Simulation summary

At the r²SCAN level, a lanthanum-for-yttrium substitution (La_Y) in hexagonal CaYPd4Al2 [P-6m2] (1 in 4) shows a substitution energy of 0.38 eV.
According to GGA-PBEsol, Ba substituting for Lu (site 2 of 3) in YLuO3 [Cm] (1 in 6) has a substitution energy of 4.91 eV.
At the r²SCAN level, a cobalt-for-nickel substitution (Co_Ni) in orthorhombic Ir2NiCu2Al3 [Cmm2] (1 in 4) shows a substitution energy of 0.21 eV.
According to r²SCAN, a vanadium-for-titanium substitution (site 4 of 4) in Magnéli phase Ti4O7 (1 in 16) (remark: doubtful: the cells may be in different spin or electronic states, so their differences needn't come from the stated change) has a substitution energy of 1.09 eV.